Crystal; Case; Method; Remark; Result
amorphous InGaZnO4 of low density (5.24 g/cm³); "12 O atoms (those within 4 Å of the defect) at interstitial H (charge -1; as H on metal; nearest metals Ga at 1.6 Å, Ga at 2.5 Å, In at 2.7 Å, Ga at 3.2 Å and Ga at 3.8 Å)"; DFT (r2SCAN); "not checked against measurements; a learned potential made the glass; usually not the lowest form at this charge; without the cell's charged background, about 0.2 eV higher per unit of positive charge"; mean initial-state O 1s binding-energy shift (relative to the same atoms without the defect) -0.08 eV
In-Ga-Zn oxide (amorphous, 3:1:1 metal atomic ratio); "19 non-hydroxyl O atoms (those within 4 Å of the defect) at an O vacancy holding two H (charge +2; as one H on metal and a hydroxyl; the missing O was bonded to 2 In and 2 Zn; nearest metals In at 2.0 Å, Zn at 2.2 Å, In at 2.4 Å, Zn at 2.7 Å and Zn at 3.1 Å)"; DFT (r2SCAN); "not checked against measurements; a learned potential made the glass; without the cell's charged background, about 0.2 eV higher per unit of positive charge"; mean initial-state O 1s binding-energy shift (relative to the same atoms without the defect) 0.18 eV
amorphous In-Ga-Zn oxide (In:Ga:Zn = 2:2:1); "13 non-hydroxyl O atoms (those within 4 Å of the defect) at interstitial H (charge +1; as a hydroxyl; nearest metals Ga at 2.2 Å, Ga at 2.5 Å, Ga at 2.7 Å, In at 2.8 Å and Ga at 3.3 Å)"; DFT (r2SCAN); "not checked against measurements; a learned potential made the glass; without the cell's charged background, about 0.2 eV higher per unit of positive charge"; mean initial-state O 1s binding-energy shift (relative to the same atoms without the defect) 0.11 eV
non-crystalline In2O3; 108 O atoms, undefected host, quenched structure no. 4; DFT (r2SCAN); "not checked against measurements; a learned potential made the glass"; "mean initial-state O 1s binding-energy shift (of the 32 bonded to 3 In, relative to the mean of all) -0.27 eV; mean initial-state O 1s binding-energy shift (of the 75 bonded to 4 In, relative to the mean of all) 0.11 eV"
Al2O3 on InGa3Zn2O8 (both amorphous); model's 6 O atoms bonded to two Zn and one Ga in the amorphous InGa3Zn2O8 in a stack; PBEsol on HSE06 geometries; "atoms' shifts narrowly missed their lab check; one small model of the interface"; "mean initial-state O 1s binding-energy shift (relative to the mean line inside the amorphous InGa3Zn2O8) -0.15 eV; lowest initial-state O 1s binding-energy shift (relative to the mean line inside the amorphous InGa3Zn2O8) -0.56 eV; highest initial-state O 1s binding-energy shift (relative to the mean line inside the amorphous InGa3Zn2O8) 0.48 eV"
In-Ga-Zn oxide (amorphous, 5:1:6 metal atomic ratio); "18 non-hydroxyl O atoms (those within 4 Å of the defect) at an O vacancy holding two H (charge +2; as one H on metal and a hydroxyl; the missing O was bonded to 3 In; nearest metals In at 2.0 Å, In at 2.3 Å, In at 2.6 Å, In at 2.9 Å and In at 3.3 Å)"; DFT (r2SCAN); "not checked against measurements; a learned potential made the glass; without the cell's charged background, about 0.2 eV higher per unit of positive charge"; mean initial-state O 1s binding-energy shift (relative to the same atoms without the defect) 0.21 eV
amorphous Al2O3 on amorphous InGaZn4O7; model's 8 O atoms bonded to two Zn, one Ga and one In in the amorphous InGaZn4O7 in a stack; PBEsol on HSE06 geometries; "atoms' shifts narrowly missed their lab check; one small model of the interface"; "mean initial-state O 1s binding-energy shift (relative to the mean line inside the amorphous InGaZn4O7) 0.15 eV; lowest initial-state O 1s binding-energy shift (relative to the mean line inside the amorphous InGaZn4O7) -0.23 eV; highest initial-state O 1s binding-energy shift (relative to the mean line inside the amorphous InGaZn4O7) 0.36 eV"
In-Ga-Zn oxide (amorphous, 2:1:1 metal atomic ratio); "11 O atoms (those within 4 Å of the defect) at an O vacancy (charge +2; the missing O was bonded to 3 In and 1 Zn; nearest metals In at 2.4 Å, Zn at 2.5 Å, In at 2.6 Å, In at 2.6 Å and In at 3.4 Å)"; DFT (r2SCAN); "not checked against measurements; a learned potential made the glass; without the cell's charged background, about 0.2 eV higher per unit of positive charge"; mean initial-state O 1s binding-energy shift (relative to the same atoms without the defect) 0.13 eV
In-Ga-Zn oxide (amorphous, 1:3:6 metal atomic ratio); "12 O atoms (those within 4 Å of the defect) at an O vacancy (charge +2; the missing O was bonded to 1 Ga and 3 Zn; nearest metals Ga at 2.1 Å, Zn at 2.4 Å, Zn at 2.4 Å, Zn at 2.6 Å and Zn at 2.9 Å)"; DFT (r2SCAN); "not checked against measurements; a learned potential made the glass; includes a lasting rearrangement of the glass; without the cell's charged background, about 0.2 eV higher per unit of positive charge"; mean initial-state O 1s binding-energy shift (relative to the same atoms without the defect) 0.29 eV
bilayer model 2 of a-SiO2 on top of a-InGaZnO4; model's 6 O atoms bonded to one Ga, one In and one Zn in the amorphous InGaZnO4 in a stack; PBEsol on HSE06 geometries; "atoms' shifts narrowly missed their lab check; one small model of the interface"; "mean initial-state O 1s binding-energy shift (relative to the mean line inside the amorphous InGaZnO4) -0.20 eV; lowest initial-state O 1s binding-energy shift (relative to the mean line inside the amorphous InGaZnO4) -0.48 eV; highest initial-state O 1s binding-energy shift (relative to the mean line inside the amorphous InGaZnO4) 0.02 eV"
amorphous ternary oxide containing indium and gallium in a mole ratio of 1 to 1; 108 O atoms, undefected host, quenched structure no. 1; DFT (r2SCAN); "not checked against measurements; a learned potential made the glass"; "mean initial-state O 1s binding-energy shift (of the 8 bonded to 3 Ga, relative to the mean of all) 0.11 eV; mean initial-state O 1s binding-energy shift (of the 26 bonded to 2 In and 1 Ga, relative to the mean of all) -0.27 eV; mean initial-state O 1s binding-energy shift (of the 13 bonded to 2 In and 2 Ga, relative to the mean of all) 0.25 eV; mean initial-state O 1s binding-energy shift (of the 5 bonded to 3 In, relative to the mean of all) -0.36 eV; mean initial-state O 1s binding-energy shift (of the 18 bonded to 3 In and 1 Ga, relative to the mean of all) 0.22 eV; mean initial-state O 1s binding-energy shift (of the 6 bonded to 4 In, relative to the mean of all) 0.20 eV"
amorphous ternary oxide containing indium and zinc in a mole ratio of 1 to 1; "9 O atoms (those within 4 Å of the defect) at an O vacancy (charge +2; the missing O was bonded to 4 In; nearest metals In at 2.1 Å, In at 2.3 Å, In at 2.3 Å, In at 2.6 Å and Zn at 3.0 Å)"; DFT (r2SCAN); "not checked against measurements; a learned potential made the glass; without the cell's charged background, about 0.2 eV higher per unit of positive charge"; mean initial-state O 1s binding-energy shift (relative to the same atoms without the defect) -0.07 eV
In-Ga-Zn oxide (amorphous, 4:1:1 metal atomic ratio); "12 O atoms (those within 4 Å of the defect) at an O vacancy (charge +2; the missing O was bonded to 2 In and 2 Ga; nearest metals Ga at 2.2 Å, In at 2.3 Å, In at 2.5 Å, Ga at 2.8 Å and Zn at 3.3 Å)"; DFT (r2SCAN); "not checked against measurements; a learned potential made the glass; includes a lasting rearrangement of the glass; without the cell's charged background, about 0.2 eV higher per unit of positive charge"; mean initial-state O 1s binding-energy shift (relative to the same atoms without the defect) 0.11 eV
In-Ga-Zn oxide (amorphous, 1:4:1 metal atomic ratio); 102 O atoms, undefected host, quenched structure no. 2; DFT (r2SCAN); "not checked against measurements; a learned potential made the glass"; "mean initial-state O 1s binding-energy shift (of the 3 bonded to 2 In and 2 Ga, relative to the mean of all) 0.26 eV; mean initial-state O 1s binding-energy shift (of the 22 bonded to 1 In and 2 Ga, relative to the mean of all) -0.03 eV; mean initial-state O 1s binding-energy shift (of the 4 bonded to 1 In, 2 Ga and 1 Zn, relative to the mean of all) -0.03 eV; mean initial-state O 1s binding-energy shift (of the 3 bonded to 1 In, 1 Ga and 2 Zn, relative to the mean of all) 0.30 eV"
In-Ga-Zn oxide (amorphous, 1:3:2 metal atomic ratio); "12 O atoms (those within 4 Å of the defect) at interstitial H (charge -1; as H on metal; nearest metals Zn at 1.7 Å, Zn at 1.7 Å, Zn at 2.4 Å, Zn at 3.1 Å and In at 3.1 Å)"; DFT (r2SCAN); "not checked against measurements; a learned potential made the glass; usually not the lowest form at this charge; without the cell's charged background, about 0.2 eV higher per unit of positive charge"; mean initial-state O 1s binding-energy shift (relative to the same atoms without the defect) -0.08 eV
In-Ga-Zn oxide (amorphous, 10:1:1 metal atomic ratio); "13 O atoms (those within 4 Å of the defect) at interstitial H (charge -1; as H on metal; nearest metals In at 1.9 Å, In at 2.3 Å, In at 2.9 Å, Ga at 3.1 Å and Ga at 3.4 Å)"; DFT (r2SCAN); "not checked against measurements; a learned potential made the glass; usually not the lowest form at this charge; without the cell's charged background, about 0.2 eV higher per unit of positive charge"; mean initial-state O 1s binding-energy shift (relative to the same atoms without the defect) -0.01 eV
In-Ga-Zn oxide (amorphous, 1:2:1 metal atomic ratio); "12 O atoms (those within 4 Å of the defect) at interstitial H (charge -1; as H on metal; nearest metals Zn at 1.8 Å, In at 1.9 Å, Zn at 2.8 Å, Ga at 3.0 Å and Zn at 3.2 Å)"; DFT (r2SCAN); "not checked against measurements; a learned potential made the glass; usually not the lowest form at this charge; includes a lasting rearrangement of the glass; without the cell's charged background, about 0.2 eV higher per unit of positive charge"; mean initial-state O 1s binding-energy shift (relative to the same atoms without the defect) -0.13 eV
amorphous ternary oxide containing indium and zinc in a mole ratio of 1 to 3; "12 O atoms (those within 4 Å of the defect) at an O vacancy (charge 0; the missing O was bonded to 1 In and 3 Zn; nearest metals Zn at 1.7 Å, Zn at 1.8 Å, In at 2.0 Å, Zn at 2.4 Å and In at 3.3 Å)"; DFT (r2SCAN); "not checked against measurements; a learned potential made the glass"; mean initial-state O 1s binding-energy shift (relative to the same atoms without the defect) 0.05 eV
amorphous In-Zn oxide (In:Zn = 5:1); "10 non-hydroxyl O atoms (those within 4 Å of the defect) at interstitial H (charge -1; as a hydroxyl; nearest metals In at 2.4 Å, In at 2.7 Å, In at 2.7 Å, In at 2.7 Å and In at 2.8 Å)"; DFT (r2SCAN); "not checked against measurements; a learned potential made the glass; it may ionize in a larger cell; metals trap two of the electrons, and in HSE06 such forms are almost never as stable as charge +1; without the cell's charged background, about 0.2 eV higher per unit of positive charge"; mean initial-state O 1s binding-energy shift (relative to the same atoms without the defect) -0.02 eV
In-Ga-Zn oxide (amorphous, 2:1:2 metal atomic ratio); "11 non-hydroxyl O atoms (those within 4 Å of the defect) at interstitial H (charge -1; as a hydroxyl; nearest metals Zn at 2.3 Å, In at 2.5 Å, Zn at 2.5 Å, In at 2.6 Å and Ga at 2.7 Å)"; DFT (r2SCAN); "not checked against measurements; a learned potential made the glass; it may ionize in a larger cell; metals trap two of the electrons, and in HSE06 such forms are almost never as stable as charge +1; includes a lasting rearrangement of the glass; without the cell's charged background, about 0.2 eV higher per unit of positive charge"; mean initial-state O 1s binding-energy shift (relative to the same atoms without the defect) -0.04 eV
In-Ga-Zn oxide (amorphous, 3:1:2 metal atomic ratio); "12 non-hydroxyl O atoms (those within 4 Å of the defect) at interstitial H (charge -1; as a hydroxyl; nearest metals Ga at 2.5 Å, In at 2.8 Å, Zn at 2.8 Å, Zn at 3.2 Å and Ga at 3.3 Å)"; DFT (r2SCAN); "not checked against measurements; a learned potential made the glass; it may ionize in a larger cell; metals trap two of the electrons, and in HSE06 such forms are almost never as stable as charge +1; without the cell's charged background, about 0.2 eV higher per unit of positive charge"; mean initial-state O 1s binding-energy shift (relative to the same atoms without the defect) 0.06 eV
SiO2 on the polar planes of SiC (4H polytype); model's 59 O atoms bonded to two Si in the amorphous SiO2 in a stack; PBEsol on HSE06 geometries; "atoms' shifts narrowly missed their lab check; one small model of the interface"; "mean initial-state O 1s binding-energy shift (relative to the mean line inside the amorphous SiO2) 0.06 eV; lowest initial-state O 1s binding-energy shift (relative to the mean line inside the amorphous SiO2) -0.27 eV; highest initial-state O 1s binding-energy shift (relative to the mean line inside the amorphous SiO2) 0.53 eV"
In-Ga-Zn oxide (amorphous, 1:1:2 metal atomic ratio); "13 O atoms (those within 4 Å of the defect) at an O vacancy holding one H (charge -1; as H on metal; the missing O was bonded to 1 In, 1 Ga and 2 Zn; nearest metals Zn at 2.1 Å, In at 2.3 Å, Zn at 2.3 Å, Ga at 2.5 Å and Ga at 3.4 Å)"; DFT (r2SCAN); "not checked against measurements; a learned potential made the glass; metals trap two of the electrons, and in HSE06 such forms are almost never as stable as charge +1; includes a lasting rearrangement of the glass; without the cell's charged background, about 0.2 eV higher per unit of positive charge"; mean initial-state O 1s binding-energy shift (relative to the same atoms without the defect) -0.19 eV
non-crystalline Ga2O3; "13 non-hydroxyl O atoms (those within 4 Å of the defect) at interstitial H (charge -1; as a hydroxyl; nearest metals Ga at 2.4 Å, Ga at 2.5 Å, Ga at 2.5 Å, Ga at 2.6 Å and Ga at 2.7 Å)"; DFT (r2SCAN); "not checked against measurements; a learned potential made the glass; metals trap two of the electrons, and in HSE06 such forms are almost never as stable as charge +1; includes a lasting rearrangement of the glass; without the cell's charged background, about 0.2 eV higher per unit of positive charge"; mean initial-state O 1s binding-energy shift (relative to the same atoms without the defect) -0.22 eV
amorphous ternary oxide containing indium and gallium in a mole ratio of 2 to 1; "11 O atoms (those within 4 Å of the defect) at an O vacancy (charge +2; the missing O was bonded to 2 In and 2 Ga; nearest metals Ga at 2.2 Å, In at 2.6 Å, In at 2.7 Å, Ga at 2.7 Å and Ga at 3.4 Å)"; DFT (r2SCAN); "not checked against measurements; a learned potential made the glass; without the cell's charged background, about 0.2 eV higher per unit of positive charge"; mean initial-state O 1s binding-energy shift (relative to the same atoms without the defect) 0.26 eV